Calculated properties

r2SCAN+rVV10 with HSE06 band edges gives R-3m CuRhO2(10-14) on I4/mmm Ca4As2O(001) (remark: this method missed its lab check) a conduction offset (film less substrate) of -0.15 eV.